Q: What does PET-OMAD-S (machine-learned potential) give for PtAgRh3 (R3m)?
A: The softest optical mode frequency at q = 0 (negative if unstable) is 64.92 cm⁻¹.

Q: What does PET-OMat-S (machine-learned potential) give for CuAu-ordered In0.5Ga0.5Sb (P-4m2) (+0.8% uniaxial strain along [100])?
A: The softest optical mode frequency at q = 0 (negative if unstable) is 40.16 cm⁻¹.

Q: What does DFT (r2SCAN) give for Li2MnN2 (P-3m1)?
A: The softest optical mode frequency at q = 0 (negative if unstable) is 327.3 cm⁻¹.

Task: estimate the GFN1-xTB (tight binding) result for ordered GaP0.8As0.2 (R3m).
Answer: softest optical mode frequency at q = 0 (negative if unstable) 44.94 cm⁻¹

Task: estimate the EAM (force field) result for Pt3NiAl4 (R3) (+0.5% biaxial strain in the (0001) plane).
Answer: softest optical mode frequency at q = 0 (negative if unstable) 51.76 cm⁻¹

Q: What does DFT (r2SCAN) give for C15 LaAl2 (at 3 GPa)?
A: The softest optical mode frequency at q = 0 (negative if unstable) is 110.9 cm⁻¹.

Task: estimate the optB88-vdW result for hexagonal close-packed Ru (-0.5% biaxial strain in the (0001) plane).
Answer: softest optical mode frequency at q = 0 (negative if unstable) 186.3 cm⁻¹

Q: What does DFT (PBEsol) give for ordered Sc0.75In0.25N (Cmmm) (+2.4% biaxial strain in the (001) plane)?
A: The softest optical mode frequency at q = 0 (negative if unstable) is 126.1 cm⁻¹.